Computed values

At the r2SCAN level, a pair of substitutional manganese (replacing cobalt) and interstitial nitrogen atoms in cobalt in Fm3̄m, no. 225 (108-site supercell, 3.07 Å apart, sharing 3 host neighbours, N beside 6 Co) shows a shortest nitrogen-cobalt distance of 1.86 angstrom.